Relaxed structures from a DFT study of the reaction O-H* + WF6 → O-WF5* + HF (first ligand exchange) on Si0.5Ge0.5(100), with OH on each dimer's Si and H on its Ge, on alternate sides of the row

They can include metastable forms and reference structures, such as a clean host or a free molecule. Learned potentials proposed many of the starting structures, and made any amorphous part.

A slab (F6Ge28H24O4Si28W), relaxed in r2SCAN+rVV10 with the first 32 atoms held:
91
Lattice="11.0667 0 0 0 11.0667 0 0 0 27.5" pbc="T T F"
H 3.598 0.842 6.015
H 9.121 0.841 6.005
H 4.704 1.916 6.021
H 10.257 1.954 6.036
H 0.807 3.582 6.037
H 6.372 3.599 6.017
H 1.93 4.685 6.029
H 7.483 4.721 6.046
H 9.133 6.326 6.044
H 3.584 6.371 6
H 4.724 7.489 6.036
H 10.237 7.505 6.044
H 0.831 9.102 6.049
H 6.342 9.119 6.042
H 1.928 10.234 6.017
H 7.467 10.225 6.018
Ge 2.767 0 6.959
Ge 8.3 0 6.959
Si 0 2.767 6.959
Ge 5.533 2.767 6.959
Ge 2.767 5.533 6.959
Si 8.3 5.533 6.959
Si 0 8.3 6.959
Si 5.533 8.3 6.959
Si 1.383 1.383 8.343
Ge 6.917 1.383 8.343
Si 4.15 4.15 8.343
Ge 9.683 4.15 8.343
Si 1.383 6.917 8.343
Si 6.917 6.917 8.343
Ge 4.15 9.683 8.343
Ge 9.683 9.683 8.343
Si 2.723 2.809 9.677
Si 0.044 5.519 9.705
Ge 5.538 5.527 9.72
Ge 2.757 8.272 9.74
Si 8.254 8.306 9.69
Si 5.547 11.05 9.715
Ge 0.002 0.045 9.756
Ge 8.336 2.738 9.786
Ge 4.118 1.387 10.991
Ge 9.658 6.906 10.996
Si 1.401 9.702 11.048
Si 1.362 4.136 11.132
Si 6.939 4.158 11.062
Si 9.723 1.396 11.224
Ge 4.161 6.905 11.216
Ge 6.903 9.669 11.17
Ge 5.542 2.774 12.375
Si 8.278 5.538 12.371
Ge 11.051 8.342 12.363
Si 2.774 11.047 12.357
Si 0.043 2.765 12.574
Ge 2.724 5.487 12.619
Si 5.532 8.294 12.629
Ge 8.346 11.065 12.628
Si 1.461 1.288 13.81
Si 6.965 6.829 13.848
Si 4.077 9.744 13.832
Ge 6.847 1.431 13.935
Ge 9.631 4.214 13.865
Ge 1.309 7.019 13.919
Si 9.784 9.632 13.916
Ge 4.217 4.072 13.955
Si 5.028 0.401 15.097
Ge 3.3 2.127 15.11
Si 10.505 6.095 15.052
Ge 8.764 7.811 15.099
Si 0.491 10.636 15.104
Ge 7.756 3.335 15.176
Si 6.024 5.095 15.154
Ge 2.255 8.903 15.155
F 1.923 4.944 16.042
O 0.036 0.057 16.616
H 2.915 2.387 16.577
H 8.186 2.981 16.613
H 8.405 8.117 16.562
H 2.664 8.517 16.581
O 5.376 10.895 16.609
O 5.654 5.629 16.667
O 10.824 5.746 16.726
H 0.305 0.937 16.899
F 0.388 3.259 16.872
H 4.873 5.274 17.109
H 5.803 0.423 17.232
H 10.125 5.975 17.352
W 1.33 4.601 17.787
F 3.205 4.598 17.988
F 1.603 6.339 18.355
F 10.93 4.773 18.935
F 1.647 3.204 18.953

A slab (F6Ge28H24O4Si28W), relaxed in r2SCAN+rVV10 with the first 32 atoms held:
91
Lattice="11.0667 0 0 0 11.0667 0 0 0 27.5" pbc="T T F"
H 3.598 0.842 6.015
H 9.121 0.841 6.005
H 4.704 1.916 6.021
H 10.257 1.954 6.036
H 0.807 3.582 6.037
H 6.372 3.599 6.016
H 1.93 4.685 6.029
H 7.483 4.721 6.046
H 9.133 6.326 6.044
H 3.584 6.371 6
H 4.724 7.489 6.036
H 10.237 7.505 6.044
H 0.831 9.102 6.049
H 6.342 9.119 6.042
H 1.928 10.234 6.016
H 7.467 10.225 6.018
Ge 2.767 0 6.959
Ge 8.3 0 6.959
Si 0 2.767 6.959
Ge 5.533 2.767 6.959
Ge 2.767 5.533 6.959
Si 8.3 5.533 6.959
Si 0 8.3 6.959
Si 5.533 8.3 6.959
Si 1.383 1.383 8.343
Ge 6.917 1.383 8.343
Si 4.15 4.15 8.343
Ge 9.683 4.15 8.343
Si 1.383 6.917 8.343
Si 6.917 6.917 8.343
Ge 4.15 9.683 8.343
Ge 9.683 9.683 8.343
Si 2.724 2.809 9.676
Si 0.051 5.516 9.704
Ge 5.535 5.53 9.721
Ge 2.754 8.274 9.742
Si 8.258 8.305 9.689
Si 5.546 11.053 9.717
Ge 0.002 0.041 9.762
Ge 8.332 2.739 9.787
Ge 4.117 1.392 10.994
Ge 9.668 6.906 10.989
Si 1.37 4.134 11.135
Si 6.931 4.157 11.063
Si 1.397 9.693 11.061
Si 9.718 1.397 11.223
Ge 4.158 6.91 11.219
Ge 6.905 9.672 11.164
Ge 5.528 2.784 12.388
Si 8.286 5.537 12.351
Ge 11.057 8.32 12.383
Si 2.77 11.051 12.359
Si 0.039 2.766 12.57
Ge 2.727 5.491 12.631
Si 5.534 8.303 12.624
Ge 8.34 11.065 12.63
Si 1.455 1.291 13.811
Ge 9.636 4.227 13.846
Si 6.99 6.847 13.818
Si 4.08 9.755 13.834
Ge 6.832 1.429 13.938
Si 9.77 9.619 13.915
Ge 4.225 4.097 13.988
Ge 1.285 6.974 13.958
Si 5.004 0.422 15.116
Ge 3.267 2.159 15.136
Si 6.096 5.096 15.132
Si 10.498 6.036 15.149
Ge 8.786 7.792 15.107
Ge 2.254 8.888 15.132
Si 0.487 10.614 15.084
Ge 7.782 3.318 15.159
H 8.348 8.149 16.537
H 2.815 2.442 16.581
H 8.19 2.982 16.602
H 2.665 8.556 16.578
O 5.362 10.913 16.628
O 11.065 11.063 16.602
F 2.805 5.382 16.746
O 5.824 5.541 16.703
O 10.765 5.478 16.678
H 5.691 6.475 16.888
H 0.553 0.624 17.075
H 5.824 0.438 17.228
H 11.005 6.117 17.358
F 1.569 3.925 18.548
F 4.16 3.993 18.54
W 2.833 5.261 18.589
F 4.059 6.639 18.644
F 1.453 6.512 18.659
F 2.837 5.208 20.43

A slab (F6Ge28H24O4Si28W), relaxed in r2SCAN+rVV10 with the first 32 atoms held:
91
Lattice="11.0667 0 0 0 11.0667 0 0 0 27.5" pbc="T T F"
H 3.598 0.842 6.015
H 9.121 0.841 6.005
H 4.704 1.916 6.021
H 10.257 1.954 6.036
H 0.807 3.582 6.037
H 6.372 3.599 6.016
H 1.93 4.685 6.029
H 7.483 4.721 6.046
H 9.133 6.326 6.044
H 3.584 6.371 6
H 4.724 7.489 6.036
H 10.237 7.505 6.044
H 0.831 9.102 6.049
H 6.342 9.119 6.042
H 1.928 10.234 6.016
H 7.467 10.225 6.018
Ge 2.767 0 6.959
Ge 8.3 0 6.959
Si 0 2.767 6.959
Ge 5.533 2.767 6.959
Ge 2.767 5.533 6.959
Si 8.3 5.533 6.959
Si 0 8.3 6.959
Si 5.533 8.3 6.959
Si 1.383 1.383 8.343
Ge 6.917 1.383 8.343
Si 4.15 4.15 8.343
Ge 9.683 4.15 8.343
Si 1.383 6.917 8.343
Si 6.917 6.917 8.343
Ge 4.15 9.683 8.343
Ge 9.683 9.683 8.343
Si 2.723 2.808 9.676
Si 0.048 5.515 9.706
Ge 5.538 5.53 9.723
Ge 2.755 8.276 9.745
Si 8.257 8.304 9.69
Si 5.546 11.052 9.718
Ge 0.001 0.044 9.762
Ge 8.334 2.739 9.79
Ge 4.114 1.388 10.991
Ge 9.662 6.901 10.989
Si 1.365 4.128 11.133
Si 6.938 4.159 11.066
Si 1.399 9.7 11.06
Si 9.719 1.397 11.227
Ge 4.165 6.915 11.218
Ge 6.905 9.671 11.164
Ge 5.531 2.779 12.378
Si 8.287 5.536 12.37
Ge 11.053 8.324 12.369
Si 2.769 11.056 12.368
Si 0.037 2.764 12.584
Ge 2.728 5.489 12.616
Si 5.537 8.308 12.635
Ge 8.342 11.061 12.636
Si 1.452 1.288 13.829
Si 6.984 6.845 13.835
Si 4.082 9.762 13.841
Ge 6.831 1.432 13.935
Ge 9.652 4.239 13.87
Ge 1.301 6.988 13.925
Si 9.776 9.613 13.914
Ge 4.212 4.079 13.962
Si 5.003 0.433 15.127
Si 6.041 5.099 15.124
Ge 8.794 7.783 15.112
Ge 2.265 8.875 15.136
Si 0.503 10.591 15.099
Ge 3.259 2.168 15.156
Ge 7.764 3.339 15.152
Si 10.548 6.066 15.153
H 8.365 8.144 16.546
H 2.831 2.514 16.592
H 8.145 2.985 16.601
O 5.572 5.536 16.649
H 2.67 8.517 16.571
O 5.385 10.922 16.63
O 0.105 10.998 16.646
O 11.04 5.71 16.682
H 0.126 0.869 16.87
H 6.078 6.221 17.093
H 5.815 0.456 17.245
H 10.371 5.469 17.333
F 10.911 2.616 17.47
F 9.52 4.448 18.715
F 8.942 1.926 19.021
W 10.468 2.928 19.265
F 0.902 3.967 19.441
F 0.347 1.423 19.741
F 10.003 3.249 21.016

A slab (F6Ge28H24O4Si28W), relaxed in r2SCAN+rVV10 with the first 32 atoms held:
91
Lattice="11.0667 0 0 0 11.0667 0 0 0 27.5" pbc="T T F"
H 3.598 0.842 6.015
H 9.121 0.841 6.005
H 4.704 1.916 6.021
H 10.257 1.954 6.036
H 0.807 3.582 6.037
H 6.372 3.599 6.016
H 1.93 4.685 6.029
H 7.483 4.721 6.046
H 9.133 6.326 6.044
H 3.584 6.371 6
H 4.724 7.489 6.036
H 10.237 7.505 6.044
H 0.831 9.102 6.049
H 6.342 9.119 6.042
H 1.928 10.234 6.016
H 7.467 10.225 6.018
Ge 2.767 0 6.959
Ge 8.3 0 6.959
Si 0 2.767 6.959
Ge 5.533 2.767 6.959
Ge 2.767 5.533 6.959
Si 8.3 5.533 6.959
Si 0 8.3 6.959
Si 5.533 8.3 6.959
Si 1.383 1.383 8.343
Ge 6.917 1.383 8.343
Si 4.15 4.15 8.343
Ge 9.683 4.15 8.343
Si 1.383 6.917 8.343
Si 6.917 6.917 8.343
Ge 4.15 9.683 8.343
Ge 9.683 9.683 8.343
Si 2.723 2.807 9.676
Si 0.048 5.515 9.708
Ge 5.538 5.53 9.724
Ge 2.755 8.277 9.746
Si 8.256 8.304 9.69
Si 5.545 11.051 9.72
Ge 0.001 0.044 9.763
Ge 8.334 2.739 9.792
Ge 4.112 1.388 10.992
Ge 9.661 6.902 10.99
Si 1.365 4.127 11.133
Si 6.938 4.161 11.067
Si 1.399 9.701 11.061
Si 9.719 1.397 11.228
Ge 4.166 6.916 11.218
Ge 6.905 9.67 11.165
Ge 5.53 2.78 12.377
Si 8.287 5.538 12.373
Ge 11.052 8.326 12.37
Si 2.768 11.056 12.373
Si 0.038 2.763 12.588
Ge 2.728 5.489 12.617
Si 5.538 8.308 12.64
Ge 8.342 11.06 12.638
Si 1.451 1.288 13.837
Si 6.984 6.844 13.842
Si 4.082 9.762 13.844
Ge 6.829 1.432 13.93
Ge 9.652 4.239 13.871
Ge 1.3 6.989 13.921
Si 9.776 9.613 13.917
Ge 4.21 4.078 13.962
Si 5.005 0.435 15.131
Ge 7.764 3.336 15.148
Si 6.041 5.092 15.127
Ge 8.796 7.782 15.118
Ge 2.264 8.874 15.139
Si 0.502 10.59 15.11
Ge 3.26 2.17 15.162
Si 10.552 6.066 15.158
H 2.831 2.519 16.596
H 8.138 2.975 16.595
H 8.367 8.146 16.551
H 2.673 8.508 16.57
O 5.397 10.921 16.628
O 5.56 5.514 16.651
O 11.059 5.707 16.677
O 0.106 10.981 16.658
H 0.088 0.849 16.897
H 6.151 6.061 17.176
H 5.818 0.454 17.25
H 10.402 5.445 17.334
F 10.84 2.567 17.492
F 9.453 4.478 18.642
F 8.795 1.977 18.989
W 10.342 2.941 19.269
F 0.799 3.945 19.46
F 0.16 1.421 19.822
F 9.822 3.329 20.994

A slab (F6Ge28H24O4Si28W), relaxed in r2SCAN+rVV10 with the first 32 atoms held:
91
Lattice="11.0667 0 0 0 11.0667 0 0 0 27.5" pbc="T T F"
H 3.598 0.842 6.015
H 9.121 0.841 6.006
H 4.704 1.916 6.021
H 10.257 1.954 6.036
H 0.807 3.582 6.037
H 6.372 3.599 6.017
H 1.93 4.685 6.029
H 7.483 4.721 6.046
H 9.133 6.326 6.044
H 3.584 6.371 6
H 4.724 7.488 6.036
H 10.237 7.505 6.044
H 0.831 9.102 6.049
H 6.342 9.119 6.042
H 1.928 10.234 6.017
H 7.467 10.225 6.018
Ge 2.767 0 6.959
Ge 8.3 0 6.959
Si 0 2.767 6.959
Ge 5.533 2.767 6.959
Ge 2.767 5.533 6.959
Si 8.3 5.533 6.959
Si 0 8.3 6.959
Si 5.533 8.3 6.959
Si 1.383 1.383 8.343
Ge 6.917 1.383 8.343
Si 4.15 4.15 8.343
Ge 9.683 4.15 8.343
Si 1.383 6.917 8.343
Si 6.917 6.917 8.343
Ge 4.15 9.683 8.343
Ge 9.683 9.683 8.343
Si 2.724 2.808 9.678
Si 0.047 5.517 9.704
Ge 5.533 5.53 9.717
Ge 2.755 8.274 9.742
Si 8.256 8.307 9.688
Si 5.544 11.052 9.716
Ge 0.004 0.04 9.76
Ge 8.337 2.737 9.785
Ge 4.113 1.386 10.996
Ge 9.662 6.907 10.99
Si 1.366 4.134 11.135
Si 6.929 4.154 11.053
Si 1.401 9.695 11.061
Si 9.728 1.399 11.222
Ge 4.16 6.908 11.217
Ge 6.904 9.672 11.166
Si 8.268 5.542 12.346
Ge 5.538 2.776 12.376
Ge 11.061 8.32 12.378
Si 2.765 11.051 12.37
Ge 8.348 0.001 12.621
Si 0.047 2.765 12.578
Ge 2.731 5.485 12.623
Si 5.53 8.303 12.624
Si 1.46 1.293 13.836
Ge 9.614 4.219 13.831
Si 6.965 6.834 13.827
Si 4.079 9.749 13.837
Ge 6.849 1.432 13.932
Si 9.789 9.635 13.906
Ge 4.221 4.074 13.963
Ge 1.318 6.994 13.952
Si 10.482 6.073 15.049
Si 5.032 0.408 15.101
Ge 3.305 2.139 15.127
Si 6.04 5.088 15.134
Ge 8.769 7.815 15.077
Si 0.483 10.628 15.117
Ge 7.77 3.333 15.166
Ge 2.257 8.902 15.157
F 0.34 3.418 16.154
H 8.398 8.112 16.544
H 2.948 2.423 16.593
H 8.208 2.99 16.6
O 5.546 5.528 16.649
H 2.671 8.53 16.589
O 5.393 10.9 16.612
O 11.034 11.052 16.622
F 2.091 5.001 16.703
O 10.698 5.679 16.725
H 0.367 0.74 17.073
H 6.094 6.141 17.145
H 5.789 0.446 17.238
H 10.573 6.416 17.338
W 0.857 4.151 17.804
F 0.879 2.298 18.15
F 10.226 3.942 18.514
F 2.336 3.917 18.881
F 0.77 5.698 18.858

A slab (Ge28H24O4Si28), relaxed in r2SCAN+rVV10 with the first 32 atoms held:
84
Lattice="11.0667 0 0 0 11.0667 0 0 0 27.5" pbc="T T F"
H 3.598 0.842 6.015
H 9.121 0.841 6.006
H 4.704 1.916 6.021
H 10.257 1.954 6.036
H 0.807 3.582 6.037
H 6.372 3.599 6.017
H 1.93 4.685 6.029
H 7.483 4.721 6.046
H 9.133 6.326 6.044
H 3.584 6.371 6
H 4.724 7.488 6.036
H 10.237 7.505 6.044
H 0.831 9.102 6.049
H 6.342 9.119 6.042
H 1.928 10.234 6.017
H 7.467 10.225 6.018
Ge 2.767 0 6.959
Ge 8.3 0 6.959
Si 0 2.767 6.959
Ge 5.533 2.767 6.959
Ge 2.767 5.533 6.959
Si 8.3 5.533 6.959
Si 0 8.3 6.959
Si 5.533 8.3 6.959
Si 1.383 1.383 8.343
Ge 6.917 1.383 8.343
Si 4.15 4.15 8.343
Ge 9.683 4.15 8.343
Si 1.383 6.917 8.343
Si 6.917 6.917 8.343
Ge 4.15 9.683 8.343
Ge 9.683 9.683 8.343
Si 2.722 2.808 9.675
Si 0.047 5.517 9.703
Ge 5.538 5.529 9.721
Ge 2.755 8.275 9.741
Si 8.257 8.304 9.689
Si 5.547 11.05 9.715
Ge 0.001 0.042 9.76
Ge 8.334 2.738 9.787
Ge 4.116 1.389 10.989
Ge 9.662 6.903 10.991
Si 1.365 4.132 11.131
Si 6.936 4.159 11.064
Si 1.398 9.696 11.059
Si 9.718 1.396 11.225
Ge 4.165 6.914 11.217
Ge 6.905 9.67 11.166
Ge 5.53 2.781 12.377
Si 8.281 5.539 12.365
Ge 11.051 8.326 12.373
Si 2.77 11.054 12.358
Si 0.036 2.766 12.571
Ge 2.729 5.491 12.611
Si 5.54 8.301 12.631
Ge 8.34 11.062 12.63
Si 1.454 1.292 13.813
Si 6.985 6.842 13.844
Si 4.084 9.76 13.832
Ge 6.83 1.43 13.934
Ge 9.637 4.227 13.856
Ge 1.287 6.977 13.929
Si 9.766 9.612 13.917
Ge 4.221 4.091 13.963
Si 5.003 0.429 15.114
Ge 3.265 2.169 15.134
Si 6.075 5.077 15.138
Si 10.525 6.033 15.143
Ge 8.797 7.78 15.12
Ge 2.254 8.885 15.112
Si 0.486 10.609 15.076
Ge 7.778 3.316 15.162
H 2.829 2.492 16.578
H 8.178 2.973 16.607
H 8.373 8.145 16.552
H 2.655 8.539 16.561
O 5.368 10.932 16.631
O 0.012 11.05 16.604
O 5.78 5.466 16.723
O 10.867 5.485 16.669
H 5.302 6.282 16.891
H 0.582 0.603 17.068
H 5.917 0.429 17.182
H 0.098 6.135 17.31

A slab (F5Ge28H23O4Si28W), relaxed in r2SCAN+rVV10 with the first 32 atoms held:
89
Lattice="11.0667 0 0 0 11.0667 0 0 0 27.5" pbc="T T F"
H 3.598 0.842 6.015
H 9.121 0.841 6.005
H 4.704 1.916 6.021
H 10.257 1.954 6.036
H 0.807 3.582 6.037
H 6.372 3.599 6.017
H 1.93 4.685 6.029
H 7.483 4.721 6.046
H 9.133 6.326 6.044
H 3.584 6.371 6
H 4.724 7.489 6.036
H 10.237 7.505 6.044
H 0.831 9.102 6.049
H 6.342 9.119 6.042
H 1.928 10.234 6.017
H 7.467 10.225 6.018
Ge 2.767 0 6.959
Ge 8.3 0 6.959
Si 0 2.767 6.959
Ge 5.533 2.767 6.959
Ge 2.767 5.533 6.959
Si 8.3 5.533 6.959
Si 0 8.3 6.959
Si 5.533 8.3 6.959
Si 1.383 1.383 8.343
Ge 6.917 1.383 8.343
Si 4.15 4.15 8.343
Ge 9.683 4.15 8.343
Si 1.383 6.917 8.343
Si 6.917 6.917 8.343
Ge 4.15 9.683 8.343
Ge 9.683 9.683 8.343
Si 2.724 2.808 9.677
Si 0.043 5.519 9.705
Ge 5.537 5.528 9.718
Ge 2.756 8.274 9.741
Si 8.254 8.307 9.69
Si 5.547 11.048 9.714
Ge 0.002 0.043 9.758
Ge 8.337 2.738 9.786
Ge 4.117 1.384 10.988
Ge 9.657 6.907 10.996
Si 1.361 4.134 11.13
Si 6.935 4.157 11.06
Si 1.402 9.7 11.054
Si 9.723 1.396 11.225
Ge 4.166 6.91 11.216
Ge 6.903 9.671 11.171
Ge 5.541 2.77 12.369
Si 8.267 5.546 12.367
Ge 11.049 8.338 12.37
Si 2.772 11.051 12.361
Ge 8.347 -0.001 12.63
Si 0.045 2.763 12.576
Ge 2.73 5.483 12.609
Si 5.533 8.298 12.634
Si 1.467 1.294 13.82
Ge 9.615 4.21 13.849
Si 4.078 9.75 13.835
Ge 6.846 1.435 13.935
Ge 4.215 4.064 13.943
Si 6.965 6.835 13.857
Ge 1.323 7.012 13.919
Si 9.782 9.63 13.922
Si 10.491 6.098 15.036
Si 5.026 0.41 15.101
Ge 3.298 2.139 15.132
Si 6.013 5.088 15.145
Ge 8.761 7.82 15.118
Si 0.489 10.639 15.107
Ge 7.754 3.339 15.18
Ge 2.254 8.903 15.157
O 0.045 0.066 16.617
H 2.937 2.424 16.594
H 8.192 2.985 16.612
O 10.904 5.638 16.606
H 8.396 8.133 16.573
H 2.663 8.508 16.582
O 5.384 10.894 16.606
O 5.592 5.558 16.67
F 0.439 3.128 16.798
F 2.35 5.036 16.828
H 0.283 0.965 16.872
H 4.681 5.404 16.94
H 5.773 0.427 17.248
W 0.792 4.672 17.824
F 1.884 3.558 18.846
F 10.413 4.27 18.894
F 1.177 6.103 18.918

A slab (F5Ge28H23O4Si28W), relaxed in r2SCAN+rVV10 with the first 32 atoms held:
89
Lattice="11.0667 0 0 0 11.0667 0 0 0 27.5" pbc="T T F"
H 3.598 0.842 6.015
H 9.121 0.841 6.005
H 4.704 1.916 6.021
H 10.257 1.954 6.036
H 0.807 3.582 6.037
H 6.372 3.599 6.016
H 1.93 4.685 6.029
H 7.483 4.721 6.046
H 9.133 6.326 6.044
H 3.584 6.371 6
H 4.724 7.489 6.036
H 10.237 7.505 6.044
H 0.831 9.102 6.049
H 6.342 9.119 6.042
H 1.928 10.234 6.016
H 7.467 10.225 6.018
Ge 2.767 0 6.959
Ge 8.3 0 6.959
Si 0 2.767 6.959
Ge 5.533 2.767 6.959
Ge 2.767 5.533 6.959
Si 8.3 5.533 6.959
Si 0 8.3 6.959
Si 5.533 8.3 6.959
Si 1.383 1.383 8.343
Ge 6.917 1.383 8.343
Si 4.15 4.15 8.343
Ge 9.683 4.15 8.343
Si 1.383 6.917 8.343
Si 6.917 6.917 8.343
Ge 4.15 9.683 8.343
Ge 9.683 9.683 8.343
Si 2.726 2.806 9.675
Si 0.05 5.514 9.704
Ge 5.535 5.531 9.721
Ge 2.756 8.276 9.74
Si 8.256 8.305 9.687
Si 5.544 11.053 9.717
Ge 0.002 0.042 9.76
Ge 8.333 2.74 9.785
Ge 4.114 1.39 10.998
Ge 9.663 6.903 10.987
Si 1.371 4.13 11.132
Si 6.93 4.154 11.061
Si 1.404 9.701 11.058
Si 9.717 1.397 11.22
Ge 4.162 6.916 11.218
Ge 6.901 9.669 11.164
Ge 5.531 2.781 12.386
Si 8.272 5.543 12.354
Ge 11.057 8.326 12.366
Si 2.768 11.056 12.371
Ge 8.335 0 12.62
Si 0.048 2.756 12.568
Ge 2.742 5.48 12.618
Si 5.532 8.306 12.632
Si 1.458 1.295 13.835
Ge 9.626 4.207 13.83
Si 6.967 6.832 13.836
Si 4.081 9.762 13.845
Ge 6.83 1.425 13.937
Ge 1.322 6.995 13.926
Si 9.782 9.632 13.895
Ge 4.226 4.084 13.984
Si 10.489 6.084 15.039
Si 4.998 0.434 15.129
Ge 8.762 7.824 15.078
Ge 2.26 8.889 15.144
Si 0.497 10.614 15.095
Ge 3.261 2.174 15.162
Ge 7.78 3.313 15.156
Si 6.07 5.076 15.156
H 8.385 8.158 16.527
O 0.13 0.11 16.606
H 2.831 2.51 16.597
H 8.208 2.956 16.588
O 10.76 5.663 16.646
H 2.655 8.525 16.582
O 5.362 10.918 16.634
O 5.651 5.493 16.694
H 5.662 0.474 17.301
H 6.38 5.683 17.296
H 10.872 10.55 17.258
F 8.457 5.63 17.821
F 10.18 3.713 18.388
W 10.252 5.56 18.403
F 10.283 7.419 18.525
F 0.903 5.484 19.059
F 9.543 5.552 20.121

A slab (F5Ge28H23O4Si28W), relaxed in r2SCAN+rVV10 with the first 32 atoms held:
89
Lattice="11.0667 0 0 0 11.0667 0 0 0 27.5" pbc="T T F"
H 3.598 0.842 6.015
H 9.121 0.841 6.006
H 4.704 1.916 6.021
H 10.257 1.954 6.036
H 0.807 3.582 6.037
H 6.372 3.599 6.017
H 1.93 4.685 6.029
H 7.483 4.721 6.046
H 9.133 6.326 6.044
H 3.584 6.371 6
H 4.724 7.488 6.036
H 10.237 7.505 6.044
H 0.831 9.102 6.049
H 6.342 9.119 6.042
H 1.928 10.234 6.017
H 7.467 10.225 6.018
Ge 2.767 0 6.959
Ge 8.3 0 6.959
Si 0 2.767 6.959
Ge 5.533 2.767 6.959
Ge 2.767 5.533 6.959
Si 8.3 5.533 6.959
Si 0 8.3 6.959
Si 5.533 8.3 6.959
Si 1.383 1.383 8.343
Ge 6.917 1.383 8.343
Si 4.15 4.15 8.343
Ge 9.683 4.15 8.343
Si 1.383 6.917 8.343
Si 6.917 6.917 8.343
Ge 4.15 9.683 8.343
Ge 9.683 9.683 8.343
Si 2.725 2.808 9.676
Si 0.048 5.518 9.704
Ge 5.535 5.53 9.718
Ge 2.755 8.274 9.742
Si 8.255 8.307 9.689
Si 5.546 11.052 9.716
Ge 0.002 0.04 9.758
Ge 8.335 2.738 9.786
Ge 4.116 1.388 10.992
Ge 9.663 6.908 10.99
Si 1.368 4.134 11.131
Si 6.928 4.154 11.058
Si 1.402 9.699 11.058
Si 9.721 1.393 11.222
Ge 4.163 6.911 11.218
Ge 6.902 9.671 11.167
Si 8.27 5.544 12.348
Ge 5.53 2.779 12.381
Ge 11.052 8.333 12.375
Si 2.77 11.053 12.362
Si 0.05 2.758 12.565
Ge 2.736 5.483 12.621
Si 5.531 8.305 12.63
Ge 8.342 11.064 12.628
Si 1.465 1.294 13.82
Ge 9.619 4.205 13.821
Si 6.971 6.836 13.833
Si 4.076 9.755 13.838
Ge 6.835 1.43 13.932
Ge 1.324 7.008 13.932
Si 9.784 9.635 13.92
Ge 4.216 4.074 13.976
Si 10.488 6.079 15.03
Si 5.013 0.42 15.111
Ge 3.278 2.15 15.149
Si 6.047 5.087 15.134
Ge 8.768 7.812 15.099
Si 0.494 10.638 15.112
Ge 7.769 3.327 15.156
Ge 2.254 8.905 15.159
O 0.08 0.042 16.635
H 2.88 2.433 16.601
H 8.202 2.98 16.591
O 10.82 5.578 16.601
H 8.39 8.111 16.557
H 2.666 8.527 16.587
O 5.38 10.901 16.614
O 5.565 5.517 16.653
H 0.174 0.979 16.847
F 0.17 3.019 16.76
H 6.183 5.994 17.214
H 5.714 0.451 17.27
F 2.109 4.748 17.357
W 0.365 4.49 17.935
F 9.726 4.167 18.587
F 1.032 3.23 19.134
F 0.562 5.834 19.177

A slab (F5Ge28H23O4Si28W), relaxed in r2SCAN+rVV10 with the first 32 atoms held:
89
Lattice="11.0667 0 0 0 11.0667 0 0 0 27.5" pbc="T T F"
H 3.598 0.842 6.015
H 9.121 0.841 6.006
H 4.704 1.916 6.021
H 10.257 1.954 6.036
H 0.807 3.582 6.037
H 6.372 3.599 6.017
H 1.93 4.685 6.029
H 7.483 4.721 6.046
H 9.133 6.326 6.044
H 3.584 6.371 6
H 4.724 7.488 6.036
H 10.237 7.505 6.044
H 0.831 9.102 6.049
H 6.342 9.119 6.042
H 1.928 10.234 6.017
H 7.467 10.225 6.018
Ge 2.767 0 6.959
Ge 8.3 0 6.959
Si 0 2.767 6.959
Ge 5.533 2.767 6.959
Ge 2.767 5.533 6.959
Si 8.3 5.533 6.959
Si 0 8.3 6.959
Si 5.533 8.3 6.959
Si 1.383 1.383 8.343
Ge 6.917 1.383 8.343
Si 4.15 4.15 8.343
Ge 9.683 4.15 8.343
Si 1.383 6.917 8.343
Si 6.917 6.917 8.343
Ge 4.15 9.683 8.343
Ge 9.683 9.683 8.343
Si 2.724 2.807 9.677
Si 0.043 5.519 9.705
Ge 5.537 5.528 9.718
Ge 2.756 8.274 9.741
Si 8.254 8.307 9.691
Si 5.548 11.048 9.715
Ge 0.002 0.043 9.758
Ge 8.337 2.738 9.786
Ge 4.118 1.383 10.988
Ge 9.657 6.907 10.997
Si 1.361 4.134 11.129
Si 6.935 4.157 11.06
Si 1.402 9.701 11.054
Si 9.723 1.396 11.225
Ge 4.166 6.911 11.216
Ge 6.904 9.671 11.172
Ge 5.541 2.769 12.37
Si 8.266 5.546 12.367
Ge 11.049 8.339 12.37
Si 2.772 11.051 12.361
Ge 8.346 -0.001 12.631
Si 0.045 2.763 12.575
Ge 2.731 5.483 12.609
Si 5.534 8.299 12.635
Si 1.466 1.293 13.819
Ge 9.615 4.21 13.847
Si 4.078 9.751 13.835
Ge 6.845 1.434 13.939
Ge 4.216 4.065 13.943
Si 6.965 6.835 13.858
Ge 1.325 7.013 13.918
Si 9.782 9.631 13.924
Si 10.492 6.098 15.032
Si 5.022 0.412 15.102
Ge 3.295 2.142 15.131
Si 6.015 5.087 15.146
Ge 8.762 7.82 15.119
Si 0.492 10.64 15.108
Ge 7.756 3.339 15.18
Ge 2.254 8.903 15.156
O 0.057 0.065 16.621
H 2.934 2.425 16.593
H 8.195 2.988 16.613
O 10.906 5.637 16.601
H 8.398 8.131 16.574
H 2.662 8.509 16.583
O 5.369 10.899 16.611
O 5.599 5.546 16.675
F 0.438 3.127 16.796
F 2.349 5.034 16.847
H 0.288 0.967 16.871
H 4.682 5.416 16.939
H 5.758 0.431 17.254
W 0.782 4.669 17.825
F 1.863 3.552 18.854
F 10.392 4.27 18.88
F 1.155 6.099 18.924
